{"compound": "Ga2Te5", "space_group": "C2/m, #12", "method": "HSE06 with spin-orbit coupling", "excess of the least direct gap over the band gap by HSE06 with spin-orbit coupling [eV]": 0.28, "narrowing of HSE06's band gap by spin-orbit coupling [eV]": 0.02}